Calculated properties

## Mg2GeTiO6 in Cc
r2SCAN results
direction-averaged hole mass mh (harmonic mean): 3.758 m₀